Computed values

Compound  Symmetry  Case  Method  Remark  Result
CHOH(a) → HCO(a) + H(a) on the Cu(111) facet  -  -  rev-vdW-DF2  -  oxygen-hydrogen distance in the activated complex (bond being broken) 1.41 Å; rigid-slab imaginary frequency at the first-order saddle point, given as a positive number 1250 cm⁻¹; net charge on the adsorbate at the saddle point (Bader partitioning) -0.22 e; ZPE correction to the forward barrier -0.19 eV
a-InGaZnO<sub>4</sub> (cooling rate 270 K/ps)  -  O atom (bonded to 1 In, 1 Ga and 1 Zn; 3.90 Å from the defect) at interstitial H (charge +1; as a hydroxyl; nearest metals Zn at 2.5 Å, Ga at 2.6 Å, In at 2.6 Å, Zn at 2.9 Å and In at 3.1 Å)  r2SCAN meta-GGA  such values missed their lab check; a learned potential made the glass  ¹⁷O quadrupole coupling C_Q (eQV_zz/h) 4.85 MHz; quadrupole asymmetry parameter η 0.20
OH⁻-induced splitting of the Si–N bond of the water-solvated silicon nitride cluster Si(NHSiH<sub>3</sub>)<sub>3</sub>-NH<sub>2</sub>  -  associative attack at 1 molar etchant, with 3 more water molecules included explicitly  DLPNO-CCSD(T)/CBS//B3LYP-D4 plus ωB97M-V/SMD solvation  this method missed its lab check; ωB97M-V's Si-N barriers are far below those from measured etch rates  overall free-energy barrier ΔG‡ (25 °C, largest climb from the reactants or any earlier minimum) 59.6 kJ/mol; log10 of the reaction rate per bond in 1/s from the Eyring equation at 25 °C with 1 M etchant 2.3
bare Ru(0001)  -  tricarbonyl(2,3-dimethylbutadiene)ruthenium adsorbed on a full inhibitor layer of acetylacetone (enol) (bound by Hacac → C5H7O2* + ½ H2; 2.5 per nm²), less one molecule per cell,, 1.57 nm² cell  rev-vdW-DF2//r²SCAN+rVV10  not checked against measurements; it binds more strongly between the inhibitors; the inhibitors move aside, over an unknown barrier  ΔE<sub>ads</sub> for the molecularly adsorbed state (negative = stable) -0.69 eV
Ga-doped InAs (F-43m, 6.25% of In sites substituted, 1.1×10²¹ cm⁻³)  -  periodic doping, neutral charge state, lattice vectors held at pristine r2SCAN+rVV10 values, SOC off  HSE06 on r²SCAN geometries  not checked against measurements  zone-folding-corrected conduction-band group velocity relative to the undoped band's, at the Fermi level that one electron per dopant would give 1; unfolded conduction-band spectral weight at the Fermi level expected for one electron per dopant 98 %; Ga contribution to the conduction band at the energy reached by filling it with one electron per dopant 4.1 %; conduction-band character from the original atom on the dopant site before substitution, at the one-electron-per-dopant Fermi level 3.3 %
RhSn<sub>2</sub>  Cmce, no. 64  relaxed using the r2SCAN functional, b the shortest axis and a the longest  DFT (PBEsol)  -  ρ₀λ product along a (constant mean free path approximation) 71.4 ×10⁻¹⁶ Ω m²; ρλ along the b axis at constant λ 16.5 ×10⁻¹⁶ Ω m²; (ρ₀λ)_c, constant mean free path 16.4 ×10⁻¹⁶ Ω m²; resistivity × mean free path (constant MFP, based on direction-averaged conductivity) 22.1 ×10⁻¹⁶ Ω m²
isolated system of one neutral bromine atom and one neutral ruthenium atom  -  lowest state found, E(AB) − E(A) − E(B)  scalar-relativistic CCSD(T)  not checked against measurements  E<sub>int</sub> at R = 0.45 Å 3227.9 eV; E<sub>int</sub> at R = 0.5 Å 2295.8 eV; E<sub>int</sub> at R = 0.6 Å 1240.1 eV; E<sub>int</sub> at R = 0.7 Å 731.7 eV; E<sub>int</sub> at R = 0.8 Å 454.2 eV; E<sub>int</sub> at R = 0.9 Å 286.6 eV
Si(111) terminated with one Cl per outermost Si atom  -  etch step (*Si)SiCl3 + *Si-Cl → *Si-*Si + SiCl4(g), where the two that stay were already bonded before the step (SiCl4 leaving, with a neighbour's Cl; once the site has reacted with 2 HCl), surface area of 1.15 nm² per cell  rev-vdW-DF2//r²SCAN+rVV10  r2SCAN+rVV10 missed its lab check on barriers; includes the strain of a crowded layer  activation energy 0.28 eV; E<sub>TS</sub> − E<sub>products</sub>(ads) 0.89 eV